Calculated properties

1. stibnite (Sb2S3), germanium atom occupying an antimony lattice site (GeSb), 4c site, 5-fold coordinated by sulfur, average site–S distance 2.70 Å: r2SCAN+rVV10 Bader charge of the Ge atom in charge state +1 1.38 e, Bader charge of the Ge atom in charge state -1 0.90 e
2. Al8SbAs7 [F-43m], Ge on Sb's site, an ordered alloy: DFT (r2SCAN) Bader charge of the Ge atom in charge state 0 -2.14 e, Bader charge of the Ge atom in charge state -1 -2.41 e